Computed values

When the (110) surface of NiAu3 (P4/mmm) (4.1 Å film) is calculated with PBEsol, the mean distance to the nearest neighbour is 2.608 Å, the distance between the film's outermost nuclei is 2.124 Å and the shortest distance between two atoms is 2.530 Å.
We ran rev-vdW-DF2 on a LaPt(1 1 0) slab (Fm-3m, cubic) (8.4 Å film) and found that its surface energy is 1.18 J/m².
We ran r2SCAN on Co substituting for Pd (next to 4 Cr and 8 Pd) in CrPd6Ga (P4/mmm) (1 in 24) (remark: doubtful) and found that its substitution energy is 0.37 eV.
When a sulfur substitutional on nitrogen (next to 2 Fe) in Ca2FeN2 (C2/m, monoclinic) (1 in 12) is calculated with PBEsol (remark: not the ground state), the substitution energy is -0.31 eV.